Calculated properties

Crystal & Case & Method & Remark & Result \\
\hline
Ge + In system (two neutral atoms in free space) & lowest electronic state found, spin-unrestricted & scalar-relativistic MP2 & unlike r2SCAN's & net number of unpaired spins (2 Å apart) 1 \\
an isolated pair of neutral K and W atoms & lowest electronic state found, spin-unrestricted & scalar-relativistic PBE0 & unlike r2SCAN's & net number of unpaired spins (1 Å apart) 3 \\
Sc + Ti system (two neutral atoms in free space) & lowest electronic state found, spin-unrestricted & scalar-relativistic r2SCAN & - & net number of unpaired spins (1.1 Å apart) 3; net number of unpaired spins (1.2 Å apart) 3; net number of unpaired spins (1.3 Å apart) 1; net number of unpaired spins (1.4 Å apart) 1; net number of unpaired spins (1.5 Å apart) 1; net number of unpaired spins (1.6 Å apart) 1 \\
La + Au system (two neutral atoms in free space) & lowest electronic state found, spin-unrestricted & scalar-relativistic MP2 & unlike r2SCAN's & net number of unpaired spins (2.2 Å apart) 0.00; net number of unpaired spins (2.4 Å apart) 0.00 \\
N + P system (two neutral atoms in free space) & lowest electronic state found, spin-unrestricted & scalar-relativistic LDA & unlike r2SCAN's & net number of unpaired spins (0.1 Å apart) 2 \\
In + Pt system (two neutral atoms in free space) & lowest electronic state found, spin-unrestricted & scalar-relativistic r2SCAN & - & net number of unpaired spins (0.4 Å apart) 1; net number of unpaired spins (0.6 Å apart) 1; net number of unpaired spins (0.7 Å apart) 1; net number of unpaired spins (0.8 Å apart) 1; net number of unpaired spins (0.9 Å apart) 1; net number of unpaired spins (1 Å apart) 1 \\
an isolated pair of neutral Pd and Pt atoms & lowest electronic state found, spin-unrestricted & scalar-relativistic PBE0 & unlike r2SCAN's & net number of unpaired spins (0.45 Å apart) 2 \\
N + Fe system (two neutral atoms in free space) & lowest electronic state found, spin-unrestricted & scalar-relativistic MP2 & unlike r2SCAN's & net number of unpaired spins (1.3 Å apart) 1; net number of unpaired spins (1.4 Å apart) 1 \\
He + F system (two neutral atoms in free space) & lowest electronic state found, spin-unrestricted & scalar-relativistic r2SCAN & - & net number of unpaired spins (0.25 Å apart) 1; net number of unpaired spins (0.3 Å apart) 1; net number of unpaired spins (0.35 Å apart) 1; net number of unpaired spins (0.4 Å apart) 1; net number of unpaired spins (0.45 Å apart) 1; net number of unpaired spins (0.5 Å apart) 1 \\
Rh + Os system (two neutral atoms in free space) & lowest electronic state found, spin-unrestricted & scalar-relativistic CCSD(T) & less sure, as one determinant describes the pair poorly; unlike r2SCAN's & net number of unpaired spins (1 Å apart) 1 \\
an isolated pair of neutral Li and Pb atoms & lowest electronic state found, spin-unrestricted & scalar-relativistic LDA & unlike r2SCAN's & net number of unpaired spins (1.5 Å apart) 1 \\
Li + Cu system (two neutral atoms in free space) & lowest electronic state found, spin-unrestricted & scalar-relativistic r2SCAN & - & net number of unpaired spins (0.07 Å apart) 2; net number of unpaired spins (0.1 Å apart) 2; net number of unpaired spins (0.125 Å apart) 2; net number of unpaired spins (0.15 Å apart) 2; net number of unpaired spins (0.2 Å apart) 2; net number of unpaired spins (0.25 Å apart) 2 \\
Kr + Pd system (two neutral atoms in free space) & lowest electronic state found, spin-unrestricted & scalar-relativistic LDA & unlike r2SCAN's & net number of unpaired spins (0.4 Å apart) 2 \\
an isolated pair of neutral Br and I atoms & lowest electronic state found, spin-unrestricted & scalar-relativistic r2SCAN & - & net number of unpaired spins (2.2 Å apart) 0.00; net number of unpaired spins (2.4 Å apart) 0.00 \\
an isolated pair of neutral Cr and Sn atoms & lowest electronic state found, spin-unrestricted & scalar-relativistic LDA & unlike r2SCAN's & net number of unpaired spins (1.3 Å apart) 2; net number of unpaired spins (1.4 Å apart) 2 \\
an isolated pair of neutral Ca and Ru atoms & lowest electronic state found, spin-unrestricted & scalar-relativistic LDA & unlike r2SCAN's & net number of unpaired spins (1.8 Å apart) 0.00 \\